Computed values

formula; symmetry; system; theory; remark; result; measured
WTa₂HfC₄; Cm; -; HSE06; -; electronic density of states near the Fermi level (within about 0.4 eV) 0.256 states/eV per atom; -
CrS2; R3m; sheet, 2 layers; LAK; -; E_vac − E_VBM 5.82 eV; -
Cd3Zn2S3Te2; Cm; (010) surface, 8.3 Å film; AM05; -; electron affinity (EA) 3.63 eV; -
RbK2LaI6; R3; -; r²SCAN; -; "lattice constant a 8.792 Å; c-axis length 23.11 Å"; -
Ga₅Mg; R32; Ca at the Mg position, Ca doping level: 25%; GGA-PBEsol; -; "lattice constant a 5.155 Å; c-axis length 14.35 Å; average of the 12 shortest interatomic distances from the doping site 3.035 Å; volume change per atom 1.879 %"; -
CoPS; Pca2₁; Fe at the Co position, substituted fraction x = 1/8; r2SCAN+rVV10; -; "theoretical maximum gap around the Fermi energy 0.545 eV; theoretical E_LUMO − E_HOMO 0.545 eV"; undoped CoPS (pyrite-type derivative, tetragonal): band gap = 0.4 eV (298 K)
TiZrHf₂N₄; P3m1; (11-20) surface plane, 4.6 Å thin film; r²SCAN; -; "average nearest-neighbor distance 2.054 Å; film thickness t from the outermost nuclear positions 3.039 Å; minimum atomic pair distance r_min 1.925 Å"; -
Pd₂Fr₄SbAs; Amm2; -; PET-MAD-S 1.6 (machine-learned potential); -; mean atomic volume 38.6 Å^3/atom; -
Hf3NbC2Si2; P3m1; -; PET-OMat-S (machine-learned potential); -; "Voigt–Reuss–Hill shear modulus 101.4 GPa; E_VRH 253.8 GPa; C11 269.1 GPa; C12 101.2 GPa; C13 121.0 GPa; C33 317.9 GPa"; -
Ti4AuC2Sb; P-6m2; neutral Au vacancy, 32-atom cell; HISS; -; electronic density of states near the Fermi level (within about 0.4 eV) 0.411 states/eV per atom; -
NbV₂TiO₈; Pm; -; GGA-PBEsol; doubtful: the cell isn't fully relaxed; "electronic density of states near the Fermi level (within about 0.4 eV) 0.371 states/eV per atom; spin polarization P close to the Fermi level 40.94 %; largest local magnetic moment (spin contribution) 1.001 μB"; -
Co2Si; Pnma; (110) surface, 4.4 Å film; r²SCAN; doubtful: the average over energy may be far from the value at the Fermi level itself, and can even change the other way; electronic density of states near the Fermi level (within about 0.2 eV) 0.564 states/eV per atom; -
PbFCl-type BaFI; -; H at the F position, substituted fraction x = 1/8; r²SCAN; -; "lattice constant a 4.681 Å; c-axis length 7.998 Å; average of the 4 shortest interatomic distances from the doping site 2.714 Å; volume change per atom -0.035 %"; -
KHSeO3; P-1; (110) surface, 10.0 Å film; LDA; -; electron affinity (EA) 2.81 eV; -
Ag3Hg2In3Te2Se6; P1; -; GGA-PBEsol; -; heat of formation -0.29 eV/atom; -
Bi₂SnIn₂Ca; Pmc2₁; (010) surface plane, 10.7 Å thin film; r²SCAN; -; surface energy per unit area 0.45 J m-2; -
WNb₄TiC₄; P-1; neutral Nb vacancy (site 1 of 2), 30-atom supercell, referenced to the pure elements; r²SCAN; -; E_form 4.25 eV; -
Al6C3N2; R-3m; H substituting for N, 1 in 8; r²SCAN; -; "theoretical maximum gap around the Fermi energy 0.712 eV; theoretical E_LUMO − E_HOMO 0.712 eV"; -
AlRh₅Sc₂B₂; P4/mbm; C at the B position, substituted fraction x = 1/8; r²SCAN; -; "lattice constant a 9.255 Å; c-axis length 3.050 Å; average of the 6 shortest interatomic distances from the doping site 2.167 Å; volume change per atom -0.188 %"; -
RbCrC2O6; R-3; neutral C interstitial, 40-atom cell; evGW0@r2SCAN; -; "theoretical maximum gap around the Fermi energy 5.182 eV; theoretical E_LUMO − E_HOMO 5.182 eV"; -
Au₂SmSi₂; I4/mmm; -; GGA-PBEsol; -; "lattice constant a 4.289 Å; c-axis length 10.11 Å; mass density 10.73 g/cm3; average nearest-neighbor distance 2.594 Å; minimum atomic pair distance r_min 2.319 Å"; a = 4.26, c = 10.17 Å (ThCr2Si2 type, X-ray powder diffraction)
PtY₂; Pnma; -; HSE06; -; electronic density of states near the Fermi level (within about 0.4 eV) 0.758 states/eV per atom; -
Zr₃Mg; P4/mmm; neutral Zr vacancy (next to 4 Mg and 8 Zr), Mg-rich environment, 36 atoms per supercell; r²SCAN; -; E_form 2.08 eV; -
In₂TeS; -; F at the S position in a sheet, substituted fraction x = 1/9; HSE12; doubtful; vacuum work function 4.60 eV; -